Relaxed structures from a DFT study of interstitial H near the interface of Al2O3 on In-terminated InAs(001)

They can include metastable forms and reference structures, such as a clean host or a free molecule. Learned potentials proposed many of the starting structures, and made any amorphous part.

A periodic cell (Al62As40H3In48O104, charge -1), relaxed in r2SCAN:
257
Lattice="12.2171 0 0 0 12.2171 0 -0.1269 -0.2775 28.9809" pbc="T T T"
O 10.17 9.991 0.008
In 2.703 0.238 0.356
In 6.317 8.715 0.51
In 6.136 2.984 0.637
In 9.02 6.138 0.597
In 11.955 8.984 0.567
In 9.264 11.802 0.656
As 1.35 4.16 1.295
As 4.423 7.295 1.629
As 1.469 10.59 1.771
As 10.742 1.342 1.895
As 4.332 1.588 1.948
As 7.409 10.582 1.995
As 7.56 4.578 2.107
As 10.727 7.325 2.172
In 3.011 8.982 3.202
In 9.129 2.903 3.365
In 2.662 3.168 3.438
In 0.199 5.645 3.439
In 9.084 8.996 3.386
In 0.008 12.041 3.442
In 5.869 12.177 3.389
In 5.915 6.04 3.473
H 1.434 4.46 4.348
As 1.498 7.536 4.833
As 7.538 1.388 4.868
As 10.593 4.402 4.938
As 4.456 4.451 4.95
As 7.504 7.556 4.938
As 4.461 10.504 4.858
As 10.6 10.549 4.912
As 1.458 1.367 4.966
In 6.036 2.925 6.401
In 12.117 2.892 6.436
In 2.956 6.021 6.426
In 9.037 5.964 6.372
In 12.148 8.998 6.376
In 2.983 12.033 6.415
In 9.057 12.081 6.409
In 6.014 9.074 6.452
As 4.516 1.367 7.931
As 1.428 4.445 7.943
As 7.543 4.453 7.949
As 10.598 7.461 7.913
As 1.431 10.537 7.935
As 10.569 1.385 7.964
As 4.529 7.506 7.976
As 7.543 10.583 7.99
In 2.965 2.903 9.425
In 9.077 8.991 9.442
In 3.02 9.074 9.44
In 12.106 12.06 9.436
In 9.056 2.929 9.471
In 12.075 5.908 9.467
In 6.03 5.953 9.504
In 6.03 12.119 9.524
As 1.485 7.467 10.843
As 1.411 1.385 10.968
As 4.511 4.362 10.997
As 7.575 7.473 11.024
As 10.602 10.533 10.962
As 4.479 10.609 11.041
As 7.548 1.455 11.055
As 10.565 4.388 11.079
In 0.022 9.001 12.348
In 2.944 5.941 12.393
In 6.015 9.014 12.502
In 9.098 12.089 12.478
In 2.953 -0.036 12.551
In 12.094 2.81 12.57
In 6.003 2.912 12.649
In 9.097 5.984 12.611
As 4.377 7.496 13.911
As 10.83 7.499 13.901
As 7.488 10.653 13.949
As 1.434 4.424 13.978
As 1.407 10.569 13.968
As 10.649 1.221 14.191
As 4.449 1.386 14.223
As 7.459 4.533 14.2
In 9.211 9.148 15.157
In 8.771 2.592 15.373
In 3.183 3.288 15.528
In 0.003 5.944 15.526
In 2.931 9.134 15.514
In 5.726 6.004 15.635
H 8.24 7.706 15.66
In 12.007 11.668 15.718
In 5.88 11.88 15.719
O 7.196 1.329 16.008
O 4.729 10.086 16.126
O 11.001 9.897 16.264
O 4.007 5.011 16.514
O 10.89 5.108 16.754
O 6.379 7.543 16.932
O 1.385 6.709 16.99
O 3.77 7.702 17.148
O 1.181 0.071 17.221
Al 5.159 8.764 17.221
O 2.384 2.612 17.341
O 8.312 9.801 17.27
O 8.929 2.666 17.424
O 1.742 9.627 17.475
Al 3.029 6.1 17.583
O 9.748 7.718 17.599
Al 7.955 8.059 17.579
Al 9.795 5.942 17.741
Al 7.255 1.357 17.776
O 11.456 1.784 17.793
O 8.145 5.335 17.809
O 6.005 0.079 17.946
Al 0.925 1.68 17.927
Al 10.732 9.192 17.852
Al 1.329 8.074 18.127
O 8.656 0.459 18.445
Al 1.852 11.143 18.381
Al 8.667 10.952 18.532
Al 8.207 3.781 18.571
O 5.711 9.631 18.607
Al 9.978 1.753 18.71
O 6.715 2.791 18.733
O 10.429 10.665 18.801
O 11.996 8.46 18.912
O 3.421 11.478 18.919
Al 2.931 3.135 18.963
O 2.606 4.874 18.951
Al 5.097 11.238 19.001
O 2.417 7.358 19.314
O 7.569 7.707 19.314
O 5.512 5.13 19.431
O 10.011 5.877 19.484
O 1.59 2.126 19.593
O 9.195 3.04 19.863
Al 6.375 6.509 19.894
O 0.781 11.528 19.874
Al 5.789 3.543 20.049
O 8.037 10.225 19.96
O 4.225 2.639 20.085
Al 6.57 9.164 20.198
Al 11.189 11.514 20.153
O 10.609 0.939 20.305
O 0.226 6.185 20.335
O 5.266 7.827 20.341
Al 1.939 5.705 20.418
O 11.542 3.397 20.469
Al 11.129 5.043 20.537
Al 3.558 7.918 20.544
Al 11.64 7.83 20.565
Al 9.064 6.62 20.837
O 5.544 10.786 20.77
Al 0.827 2.8 21.034
O 9.896 8.165 20.955
O 7.461 6.079 21.245
O 2.978 9.428 21.23
Al 1.541 -0.058 21.406
Al 10.089 2.396 21.365
Al 8.93 9.739 21.436
O 3.097 6.512 21.496
O 10.611 10.539 21.524
O 3.296 0.088 21.617
Al 4.226 1.647 21.643
O 6.694 3.586 21.57
O 1.714 4.234 21.561
O 5.925 1.088 21.659
O 10.114 5.532 21.874
O 7.358 8.809 21.935
Al 4.089 10.653 21.937
O 0.309 8.289 21.957
O 0.827 1.399 22.091
O 8.768 1.676 22.346
Al 6.602 11.744 22.254
O 8.28 11.169 22.354
Al 1.666 9.343 22.509
O 0.852 10.941 22.46
Al 7.075 2.182 22.605
Al 7.085 5.152 22.718
O 3.829 2.712 22.928
O 10.988 2.974 22.918
O 5.28 5.172 22.988
Al 4.037 6.417 22.959
O 4.833 7.93 23.137
Al 11.428 10.773 23.099
O 5.369 10.934 23.18
Al 1.508 4.587 23.344
O 0.135 5.622 23.404
Al 6.542 8.163 23.389
Al 8.982 0.204 23.459
O 10.853 0.222 23.502
O 8.461 4.338 23.507
Al 12.079 1.699 23.641
Al 10.444 4.976 23.588
O 3.026 10.399 23.596
O 7.158 0.584 23.79
Al 0.026 7.442 23.798
O 1.807 8.227 23.83
Al 4.792 3.738 23.917
O 2.851 5.574 24.031
O 7.231 6.623 23.972
O 6.344 2.857 24.174
O 1.088 3.134 24.238
O 11.508 9.38 24.169
O 10.473 6.747 24.281
Al 4.273 11.312 24.46
O 4.487 0.694 25.049
O 6.58 9.086 24.97
O 8.941 11.341 24.96
Al 8.347 3.629 25.118
Al 2.68 9.175 25.067
O 0.661 0.89 25.208
Al 6.498 1.287 25.335
O 10.074 4.159 25.32
O 4.519 4.528 25.544
Al 7.499 10.468 25.553
Al 3.418 5.954 25.715
O 0.385 7.533 25.672
Al 1.329 2.461 25.845
Al 7.326 6.402 25.769
O 3.588 7.754 25.759
O 4.219 10.159 25.795
O 8.189 2.009 25.891
Al 11.996 9.28 25.902
Al 10.45 6.909 26.014
O 1.449 10.153 25.994
O 7.268 4.625 26.152
Al 5.216 8.442 26.185
O 6.452 11.737 26.221
O 11.401 10.936 26.411
Al 0.704 11.786 26.409
O 5.849 6.866 26.545
O 8.75 7.107 26.488
Al 4.108 1.396 26.63
Al 9.718 11.178 26.562
O 5.651 2.248 26.694
O 2.781 2.405 26.713
Al 5.681 4.04 26.771
O 0.17 3.121 26.947
Al 10.906 4.041 26.852
O 10.728 8.451 26.905
O 8.44 9.965 26.946
O 2.293 5.656 27.03
O 11.41 5.724 27.042
Al 5.121 10.983 27.136
Al 0.765 6.608 27.153
Al 8.729 1.795 27.615
O 9.498 0.211 27.721
O 5.529 9.398 27.73
O 4.061 -0.012 27.754
Al 9.12 8.567 27.772
O 10.071 2.901 27.922
O 0.988 0.368 27.979
H 9.16 5.069 28.091
O 5.033 4.259 28.392
O 0.964 7.621 28.505
O 7.528 1.627 28.831
In 11.987 2.075 28.792
O 8.047 7.724 28.95
In 3.147 5.108 28.964

A periodic cell (Al62As40H3In48O104, charge -1), relaxed in r2SCAN:
257
Lattice="12.2171 0 0 0 12.2171 0 -0.1269 -0.2775 28.9809" pbc="T T T"
In 2.678 0.129 0.351
In 6.313 8.733 0.477
In 8.886 6.103 0.603
In 12.011 9.059 0.56
In 6.187 3.12 0.713
In 9.277 11.782 0.673
As 1.387 4.187 1.441
As 4.404 7.316 1.479
As 4.418 1.506 1.829
As 10.748 1.333 1.907
As 1.577 10.503 1.882
As 10.64 7.403 2.045
As 7.405 10.576 2.001
As 7.462 4.714 2.302
In 0.049 5.788 3.238
In 2.86 2.98 3.324
In 9.129 2.966 3.319
In 5.909 -0.023 3.412
In 3.197 8.777 3.415
In 9.085 9.023 3.414
In 0.066 12.033 3.42
In 5.661 6.285 3.635
H 4.511 7.608 4.5
As 1.418 7.411 4.84
As 1.467 1.424 4.945
As 7.583 1.422 4.86
As 10.71 4.391 4.885
As 4.471 10.594 4.904
As 10.634 10.572 4.902
As 4.381 4.397 4.955
As 7.59 7.544 4.968
In 9.145 5.956 6.348
In 6.031 2.919 6.389
In 12.125 8.966 6.369
In 6.029 9.071 6.407
In 2.988 12.112 6.433
In 9.068 12.081 6.405
In 12.14 2.891 6.473
In 2.939 5.993 6.458
As 7.574 4.464 7.897
As 4.539 7.508 7.946
As 1.442 10.533 7.892
As 4.535 1.39 7.967
As 10.577 1.383 7.965
As 1.427 4.434 7.999
As 10.614 7.46 7.954
As 7.547 10.583 7.982
In 9.071 9.003 9.447
In 3.032 9.078 9.414
In 12.123 12.041 9.421
In 2.98 2.905 9.467
In 9.051 2.938 9.458
In 12.083 5.911 9.512
In 6.052 5.957 9.467
In 6.052 12.113 9.53
As 1.507 7.481 10.848
As 1.414 1.369 10.972
As 4.541 4.38 10.996
As 7.576 7.471 11.018
As 10.612 10.535 10.961
As 4.485 10.604 11.034
As 7.559 1.462 11.057
As 10.558 4.38 11.088
In 0.031 9.004 12.349
In 2.965 5.95 12.392
In 6.017 9.01 12.499
In 9.111 12.094 12.478
In 2.962 -0.044 12.553
In 12.099 2.803 12.571
In 9.095 5.985 12.613
In 6.013 2.916 12.653
As 4.387 7.497 13.921
As 10.834 7.499 13.896
As 7.493 10.655 13.94
As 1.443 4.426 13.967
As 1.413 10.568 13.973
As 10.655 1.22 14.198
As 4.454 1.388 14.222
As 7.464 4.534 14.209
In 9.213 9.148 15.152
In 8.778 2.592 15.377
In 3.181 3.288 15.53
In 0.006 5.942 15.521
In 2.932 9.131 15.519
In 5.728 5.998 15.645
H 8.239 7.709 15.654
In 12.01 11.664 15.721
In 5.886 11.878 15.715
O 7.203 1.328 16.007
O 4.732 10.086 16.126
O 11.001 9.894 16.263
O 4.005 5.009 16.521
O 10.888 5.109 16.746
O 6.382 7.541 16.934
O 1.384 6.707 16.989
O 3.772 7.701 17.149
O 1.18 0.069 17.225
Al 5.161 8.762 17.22
O 2.381 2.609 17.344
O 8.313 9.801 17.27
O 8.93 2.664 17.428
O 1.741 9.624 17.479
Al 3.028 6.1 17.59
O 9.745 7.716 17.597
Al 7.955 8.06 17.582
Al 9.793 5.94 17.736
Al 7.258 1.356 17.775
O 11.456 1.784 17.797
O 8.143 5.33 17.807
O 6.008 0.077 17.942
Al 0.924 1.677 17.933
Al 10.73 9.19 17.85
Al 1.325 8.07 18.128
O 8.656 0.458 18.449
Al 1.852 11.141 18.385
Al 8.667 10.951 18.533
Al 8.207 3.779 18.574
O 5.714 9.629 18.605
Al 9.979 1.752 18.714
O 6.715 2.789 18.733
O 10.429 10.664 18.799
O 11.993 8.456 18.911
O 3.423 11.476 18.917
Al 2.93 3.132 18.965
O 2.602 4.87 18.956
Al 5.099 11.237 18.997
O 2.417 7.35 19.31
O 7.569 7.703 19.316
O 5.511 5.128 19.43
O 10.009 5.875 19.48
O 1.589 2.122 19.599
O 9.195 3.038 19.866
Al 6.373 6.507 19.895
O 0.78 11.53 19.875
Al 5.789 3.541 20.049
O 8.036 10.224 19.961
O 4.225 2.637 20.085
Al 6.568 9.162 20.198
Al 11.188 11.512 20.153
O 10.609 0.937 20.309
O 0.223 6.181 20.335
O 5.263 7.826 20.339
Al 1.935 5.699 20.424
O 11.542 3.393 20.472
Al 11.125 5.039 20.534
Al 3.555 7.913 20.543
Al 11.637 7.827 20.564
Al 9.06 6.617 20.834
O 5.542 10.784 20.766
Al 0.826 2.798 21.04
O 9.893 8.162 20.954
O 7.458 6.073 21.244
O 2.973 9.425 21.222
Al 1.534 -0.053 21.409
Al 10.087 2.394 21.369
Al 8.927 9.736 21.437
O 3.095 6.509 21.497
O 10.605 10.538 21.523
O 3.29 0.088 21.612
Al 4.223 1.645 21.642
O 6.696 3.583 21.57
O 1.711 4.231 21.569
O 5.922 1.084 21.655
O 10.11 5.527 21.871
O 7.354 8.805 21.932
Al 4.082 10.653 21.926
O 0.305 8.29 21.953
O 0.826 1.403 22.105
Al 6.597 11.739 22.255
O 8.765 1.673 22.351
O 8.276 11.164 22.36
Al 1.662 9.345 22.507
O 0.842 10.943 22.457
Al 7.071 2.177 22.603
Al 7.084 5.147 22.719
O 3.822 2.708 22.927
O 10.985 2.976 22.921
O 5.277 5.166 22.989
Al 4.034 6.412 22.962
O 4.829 7.924 23.141
Al 11.42 10.775 23.096
O 5.355 10.934 23.173
Al 1.503 4.586 23.353
O 0.131 5.623 23.401
Al 6.539 8.158 23.385
Al 8.976 0.2 23.465
O 10.849 0.223 23.506
O 8.465 4.338 23.514
Al 10.44 4.971 23.585
O 3.01 10.394 23.583
Al 12.072 1.704 23.653
O 7.151 0.579 23.787
Al 0.02 7.441 23.795
O 1.798 8.226 23.826
Al 4.786 3.732 23.917
O 2.847 5.573 24.035
O 7.23 6.618 23.966
O 6.339 2.851 24.167
O 11.498 9.381 24.163
O 1.074 3.145 24.266
O 10.465 6.74 24.278
Al 4.251 11.31 24.446
O 4.458 0.684 25.049
O 6.576 9.085 24.96
O 8.933 11.344 24.97
Al 8.352 3.625 25.122
Al 2.666 9.17 25.067
O 0.635 0.909 25.234
Al 6.493 1.283 25.332
O 10.084 4.145 25.326
O 4.509 4.516 25.546
Al 7.492 10.463 25.554
Al 3.414 5.947 25.722
O 0.376 7.533 25.667
Al 7.317 6.391 25.763
O 3.568 7.749 25.765
O 4.205 10.149 25.775
O 8.187 2.005 25.891
Al 1.323 2.472 25.874
Al 11.98 9.283 25.894
Al 10.437 6.903 26.009
O 1.433 10.158 25.991
O 7.258 4.615 26.147
Al 5.205 8.438 26.167
O 6.442 11.738 26.212
O 11.384 10.94 26.416
Al 0.686 11.789 26.416
O 5.834 6.86 26.522
O 8.742 7.088 26.491
Al 4.097 1.384 26.636
Al 9.699 11.179 26.58
O 5.642 2.23 26.679
O 2.777 2.401 26.734
Al 5.673 4.016 26.769
Al 10.916 4.038 26.861
O 10.715 8.449 26.886
O 8.428 9.956 26.948
O 0.2 3.146 27.017
O 2.272 5.64 27.028
O 11.395 5.727 27.051
Al 0.752 6.612 27.148
Al 5.106 10.98 27.11
Al 8.715 1.811 27.623
O 4.03 -0.039 27.743
O 9.447 0.209 27.739
O 5.534 9.403 27.698
Al 9.124 8.561 27.769
O 10.084 2.89 27.918
O 0.97 0.358 27.995
H 9.083 5.015 28.118
O 5.022 4.253 28.384
O 0.959 7.625 28.497
O 7.522 1.743 28.846
In 11.967 2.057 28.82
O 8.04 7.735 28.938
In 3.148 5.153 28.96
O 10.067 9.732 28.962

A periodic cell (Al62As40H3In48O104, charge +1), relaxed in r2SCAN:
257
Lattice="12.2171 0 0 0 12.2171 0 -0.1269 -0.2775 28.9809" pbc="T T T"
O 10.118 10.016 0.036
In 2.7 0.185 0.316
In 11.955 9.029 0.367
In 8.929 6.135 0.521
In 6.291 8.724 0.48
In 6.168 2.942 0.551
In 9.175 11.848 0.603
As 1.438 4.012 1.338
As 4.435 7.285 1.622
As 1.436 10.57 1.722
As 10.709 1.306 1.901
As 4.421 1.477 1.857
As 10.665 7.435 2.016
As 7.392 10.569 1.984
As 7.546 4.541 2.075
In 11.976 5.4 2.83
In 3.041 9.013 3.112
In 9.106 2.876 3.365
In 2.875 2.969 3.353
In 9.041 9.018 3.4
In 0.009 12.027 3.423
In 5.9 12.13 3.433
In 5.906 6.002 3.455
H 0.777 6.686 4.298
As 1.478 1.38 4.921
As 7.53 1.391 4.886
As 10.681 4.368 4.88
As 4.392 4.453 4.936
As 7.5 7.519 4.912
As 4.439 10.48 4.86
As 10.605 10.543 4.899
As 1.678 7.69 5.022
In 9.094 5.973 6.333
In 6.007 2.931 6.412
In 6.028 9.055 6.448
In 2.991 12.053 6.422
In 9.064 12.077 6.419
In 12.161 2.86 6.455
In 12.099 9.053 6.476
In 3.012 5.975 6.574
As 4.52 1.365 7.94
As 7.574 4.46 7.894
As 10.595 7.445 7.932
As 10.579 1.389 7.954
As 1.416 4.425 7.985
As 4.573 7.517 8.017
As 1.449 10.57 7.954
As 7.545 10.576 7.978
In 2.979 2.887 9.468
In 9.057 2.939 9.467
In 6.087 5.942 9.521
In 12.072 5.908 9.519
In 9.069 8.993 9.463
In 3.028 9.086 9.469
In 6.041 12.112 9.537
In 12.115 12.08 9.466
As 1.495 7.471 10.85
As 1.415 1.39 10.993
As 7.558 1.459 11.044
As 4.536 4.366 10.99
As 7.591 7.475 11.043
As 10.609 10.535 10.957
As 10.557 4.383 11.09
As 4.488 10.615 11.052
In 2.965 5.944 12.399
In 0.028 9.006 12.362
In 6.019 9.013 12.522
In 9.106 12.095 12.482
In 2.959 -0.036 12.579
In 12.097 2.818 12.596
In 9.109 5.989 12.645
In 6.014 2.91 12.66
As 4.381 7.501 13.918
As 10.837 7.512 13.912
As 7.492 10.666 13.944
As 1.445 4.434 13.975
As 1.405 10.574 13.978
As 10.649 1.224 14.194
As 4.46 1.392 14.228
As 7.462 4.534 14.206
In 9.203 9.159 15.17
In 8.774 2.594 15.382
In 3.189 3.294 15.535
In 0.008 5.948 15.532
In 2.925 9.139 15.53
In 5.731 6.007 15.649
H 8.236 7.708 15.637
In 12.001 11.676 15.736
In 5.888 11.88 15.73
O 7.196 1.335 16.012
O 4.732 10.092 16.12
O 10.996 9.904 16.267
O 4.01 5.016 16.517
O 10.875 5.12 16.74
O 6.384 7.553 16.927
O 1.386 6.712 16.989
O 3.773 7.706 17.135
O 1.184 0.071 17.224
Al 5.161 8.77 17.218
O 2.383 2.614 17.338
O 8.286 9.817 17.261
O 8.929 2.675 17.427
O 1.739 9.628 17.478
Al 3.032 6.106 17.591
O 9.739 7.735 17.595
Al 7.948 8.076 17.591
Al 9.788 5.955 17.736
Al 7.252 1.364 17.782
O 11.454 1.776 17.787
O 8.139 5.345 17.814
O 6.003 0.082 17.947
Al 0.924 1.682 17.926
Al 10.74 9.196 17.858
Al 1.326 8.073 18.13
O 8.653 0.467 18.449
Al 1.849 11.144 18.389
Al 8.662 10.959 18.528
Al 8.205 3.789 18.574
O 5.696 9.63 18.613
Al 9.977 1.759 18.71
O 6.714 2.798 18.739
O 10.423 10.668 18.801
O 11.998 8.461 18.919
O 3.416 11.479 18.932
Al 2.933 3.134 18.961
O 2.607 4.872 18.953
Al 5.093 11.242 19.002
O 2.428 7.354 19.302
O 7.562 7.715 19.318
O 5.508 5.137 19.439
O 10.019 5.893 19.479
O 1.591 2.123 19.59
O 9.199 3.053 19.863
Al 6.374 6.514 19.901
O 0.776 11.527 19.881
O 8.032 10.228 19.957
O 4.223 2.644 20.092
Al 5.787 3.55 20.055
Al 6.566 9.168 20.2
Al 11.183 11.52 20.152
O 10.607 0.946 20.308
O 0.233 6.186 20.338
Al 1.943 5.698 20.422
O 5.267 7.831 20.364
O 11.546 3.398 20.473
Al 11.131 5.045 20.528
Al 3.556 7.921 20.537
Al 11.638 7.827 20.57
Al 9.069 6.623 20.837
O 5.543 10.794 20.772
Al 0.832 2.797 21.029
O 9.895 8.17 20.959
O 7.466 6.085 21.247
O 2.974 9.424 21.239
Al 1.534 -0.059 21.412
Al 10.091 2.408 21.361
Al 8.927 9.744 21.431
O 3.094 6.52 21.498
O 10.606 10.544 21.526
O 3.29 0.091 21.628
Al 4.221 1.651 21.644
O 6.691 3.593 21.582
O 1.721 4.227 21.567
O 5.921 1.094 21.659
O 10.121 5.533 21.872
O 7.354 8.819 21.939
Al 4.085 10.659 21.93
O 0.3 8.279 21.973
O 0.83 1.404 22.099
Al 6.595 11.745 22.239
O 8.768 1.691 22.347
O 8.276 11.179 22.346
Al 1.662 9.337 22.516
O 0.848 10.936 22.47
Al 7.071 2.184 22.605
Al 7.093 5.159 22.716
O 3.833 2.708 22.942
O 10.987 2.986 22.927
O 5.287 5.183 22.994
Al 4.04 6.422 22.955
Al 11.421 10.772 23.098
O 4.828 7.933 23.181
O 5.362 10.945 23.178
Al 1.508 4.577 23.345
Al 8.983 0.217 23.437
O 0.137 5.613 23.408
Al 6.544 8.169 23.389
O 10.857 0.227 23.506
O 8.47 4.351 23.514
Al 12.076 1.704 23.639
Al 10.444 4.96 23.582
O 3.019 10.4 23.605
O 7.156 0.592 23.789
Al 0.018 7.426 23.782
Al 4.798 3.747 23.911
O 1.793 8.228 23.851
O 2.85 5.574 24.027
O 7.241 6.634 23.977
O 6.352 2.868 24.192
O 11.49 9.375 24.178
O 1.08 3.14 24.272
O 10.477 6.732 24.298
Al 4.264 11.329 24.45
O 8.947 11.363 24.943
O 6.593 9.095 24.975
O 4.503 0.704 25.069
Al 8.34 3.633 25.114
Al 2.7 9.172 25.059
O 0.667 0.883 25.218
Al 6.493 1.292 25.332
O 10.074 4.137 25.333
O 4.518 4.531 25.546
Al 7.509 10.485 25.534
Al 3.411 5.95 25.701
O 0.359 7.506 25.688
Al 7.353 6.423 25.767
O 3.59 7.747 25.782
O 4.229 10.164 25.782
O 8.178 2.014 25.9
Al 1.323 2.451 25.869
Al 12.008 9.267 25.889
Al 10.49 6.906 26.03
O 1.459 10.127 26.009
O 7.279 4.642 26.161
Al 5.228 8.443 26.173
O 6.47 11.749 26.231
O 11.412 10.911 26.41
Al 0.714 11.762 26.387
O 8.784 7.141 26.49
Al 9.737 11.205 26.524
Al 4.111 1.412 26.64
O 5.884 6.884 26.568
O 5.66 2.262 26.734
O 2.767 2.396 26.757
Al 5.686 4.068 26.767
Al 10.9 4.022 26.861
O 8.47 9.991 26.927
O 0.151 3.07 27.002
O 2.297 5.617 27.028
O 10.785 8.434 27.001
O 11.416 5.696 27.071
Al 5.128 10.991 27.113
Al 0.774 6.571 27.154
Al 8.731 1.784 27.595
O 4.062 -0.014 27.749
O 9.593 0.246 27.694
O 5.524 9.41 27.723
Al 9.111 8.583 27.765
O 0.97 0.324 27.977
O 10.033 2.922 27.954
H 9.101 5.053 28.037
O 5.035 4.268 28.4
O 1.01 7.512 28.558
In 11.875 1.933 28.745
O 7.567 1.499 28.845
O 8.017 7.742 28.93
In 3.158 5.164 28.959
